DFT results

At the hybrid DFT (HSE06) level, praseodymium oxytelluride(103) surface (I4/mmm) (O termination above Pr₂Te, from the bulk band edges) (remark: 4f levels left out) shows an ionization potential of 4.53 eV.
According to r2SCAN with HSE06 band edges, oxygen-site fluorine in Mg₂CdZnO₄ (I4̄2m) (under the most favorable growth conditions for the defect) has a formation energy with Fermi level in mid gap of -0.28 eV.
At the r2SCAN+rVV10 level, Ge4Se9 (Pca21) shows an exfoliation energy of 12.3 meV/Å², an exfoliation energy of 59 meV/atom, a layer step in vacuum level of 0.06 eV, a layer thickness between outermost nuclei of 3.98 Å and a layer spacing in the crystal of 6.05 Å.
At the hybrid DFT (HSE06) level, the hydrogen-aluminum pair (Hᵢ–Al_{Zr}) in m-zirconium dioxide shows a binding energy (positive if they attract) (Fermi level at mid-gap) of 0.78 eV, a binding energy (positive if they attract) (Fermi level at the conduction band's bottom) of 0.09 eV and a binding energy (positive if they attract) (between neutral defects) of 4.88 eV.